Task: estimate the HSE result for CuHgInTe3 (space group Cm) (temperature: 300).
Answer: c-axis lattice thermal conductivity at 300 K from the Boltzmann transport equation with HSE06 1.84 W/(m K)

Task: estimate the HSE06+D3 result for Ga4GeSb2Te (space group I-42m, no. 121) (temperature: 300).
Answer: c-axis lattice thermal conductivity at 300 K from the Boltzmann transport equation with HSE06 14.89 W/(m K)

Task: estimate the HSE result for K3Cu3As2 (space group R-3m, no. 166) (temperature: 300).
Answer: c-axis lattice thermal conductivity at 300 K from the Boltzmann transport equation with HSE06 0.74 W/(m K)

Task: estimate the HSE result for HgCd4Te5 (space group R3m, no. 160) (temperature: 300).
Answer: c-axis lattice thermal conductivity at 300 K from the Boltzmann transport equation with HSE06 1.98 W/(m K)

Q: What does HSE give for LiAgO (space group I4/mmm, no. 139) (temperature: 300)?
A: The c-axis lattice thermal conductivity at 300 K from the Boltzmann transport equation with HSE06 is 5.25 W/(m K).

Q: What does HSE06+D3 give for InGeSe (space group R-3m, no. 166) (temperature: 300, grain: 20)?
A: The c-axis lattice thermal conductivity at 300 K from the Boltzmann transport equation with HSE06 is 2.76 W/(m K).

Task: estimate the HSE result for Zn3BeS4 (space group R3m, no. 160) (temperature: 300).
Answer: c-axis lattice thermal conductivity at 300 K from the Boltzmann transport equation with HSE06 15.87 W/(m K)

Q: What does HSE give for MgZn4Te5 (space group I-4, no. 82) (temperature: 300)?
A: The c-axis lattice thermal conductivity at 300 K from the Boltzmann transport equation with HSE06 is 14.28 W/(m K).